## SiCl4/a-Al2O3, clean amorphous surface, molecularly adsorbed at 0.90 per nm²
RPBE-D3//r²SCAN+rVV10 results
remark: not checked against measurements; one small patch, and a learned potential made the glass; at best metastable, as a reacted form is lower in r2SCAN+rVV10
adsorption energy (negative if bound): -0.53 eV

## BuNH2 adsorbed on α-cristobalite SiO2(101) with 2.4 OSiMe3 and 2.4 OH per nm², coverage 0.61 per nm², intact
rev-vdW-DF2//r²SCAN+rVV10 results
remark: not checked against measurements; one of several forms of this termination
adsorption energy (negative if bound): -0.89 eV

## Ru(chd)(CO)3 adsorbed on Ru(0001) precovered with 7.5 NH per nm², 1.59 nm² cell, chd: 1,3-cyclohexadiene
r²SCAN+rVV10//rev-vdW-DF2 results
remark: the same calculation in rev-vdW-DF2 missed its lab check on clean surfaces
adsorption energy E_ads (negative = bound): -3.60 eV
change in E_ads with respect to the pristine surface (positive = less strongly bound): 0.79 eV

## HfCl4 adsorbed on Mo(110), with half a layer of O in threefold hollows (2×1), coverage 0.89 per nm², intact
RPA@PBEsol//r²SCAN+rVV10 results
remark: not checked against measurements; at best metastable, as a reacted form is lower in r2SCAN+rVV10
adsorption energy (negative if bound): -2.30 eV

## N adatom on amorphous HfO2 with 6.7 OH/nm², coverage of 0.84 × 10¹⁴ cm⁻²
rev-vdW-DF2//r²SCAN+rVV10 results
remark: not checked against measurements; one small patch, and a learned potential made the glass; a bond of the surface opens
adsorption energy (negative if bound): -1.94 eV
Ead referenced to 0.5 N2: 3.22 eV

## SiF2 on H-terminated Si(111), all top-layer Si dangling bonds capped by H, molecularly adsorbed at 0.87 per nm²
rev-vdW-DF2//r²SCAN+rVV10 results
remark: not checked against measurements
adsorption energy (negative if bound): -0.23 eV

## atomic O adsorbed on fluorinated bixbyite Y2O3(111), with 9.3 F per nm², coverage of 0.52 × 10¹⁴ cm⁻²
r²SCAN+rVV10 results
remark: not checked against measurements; one of several forms of this termination
adsorption energy (negative if bound): -2.46 eV
Ead referenced to 0.5 O2: 0.37 eV

## CHCCHCCF2/θ-CuAl2(001) (Al-terminated)
rev-vdW-DF2 results
remark: this method missed its lab check
adsorption energy E_ads (negative = bound): -3.87 eV
formation energy relative to CH4(g), HF(g) and H2(g): 7.33 eV

## ZrCl4 on Si0.5Ge0.5(100) with mixed Si–Ge dimers, OH on the Si end and H on the Ge end, on alternate sides of the row, molecularly adsorbed at 0.82 per nm²
ωB97M-V//r²SCAN+rVV10 results
remark: not checked against measurements; one random arrangement of the alloy
adsorption energy (negative if bound): -1.35 eV